{"formula": "tetragonal Ba2AgSbO6", "sg": "I4/m", "xc": "r²SCAN", "Voigt–Reuss–Hill shear modulus [GPa]": 43.27, "polycrystalline Young's modulus (Hill) [GPa]": 115.1, "elastic stiffness constant C11 [GPa]": 216.3, "elastic stiffness constant C12 [GPa]": 83.40, "elastic stiffness constant C13 [GPa]": 83.06, "elastic stiffness constant C33 [GPa]": 122.9}